DFT results

We ran PBEsol ΔSCF on HSE06 geometries on a Si atom (bonded to 3 Si at 2.34 to 2.39 Å and 1 As at 2.42 Å; bonded to the added As; 2.0 Å into the Si0.75Ge0.25 from the interface) at a Si dangling bond (backed by three Si) with As in place of the Si (charge 0; 0.6 Å into the Si0.75Ge0.25 from the interface) in a stack of film of SiO2 on (001) Si0.75Ge0.25 fully strained to Si (remark: atoms' shifts narrowly missed their lab check; one small model of the interface; the alloy is an ordered stand-in; the frozen core made Si's shifts 12% too large in test molecules) and found that its ΔEB(Si 2p) relative to the same atom in the defect-free system is 0.23 eV, its initial-state component of the Si 2p CLS vs. the same atom in the defect-free cell is 0.29 eV and its core-hole screening contribution to the Si 2p shift with respect to the same atom in the absence of the defect is -0.06 eV.

When a Si atom (bonded to 2 O at 1.61 to 1.62 Å, 1 N at 1.83 Å and 1 Si at 2.33 Å; 2.3 Å from the defect's centre; 0.9 Å into the amorphous Si4O5N2 from the interface) at interstitial H (charge +1; 1.7 Å into the amorphous Si4O5N2 from the interface) in a stack of (001)Si/Si4O5N2 structure is calculated with r2SCAN ΔSCF on HSE06 geometries (remark: atoms' shifts narrowly missed their lab check; one small model of the interface; the frozen core made Si's shifts 12% too large in test molecules; includes this model's interface dipole), the Si 2p core-level shift relative to the mean binding energy inside defect-free Si is 3.15 eV.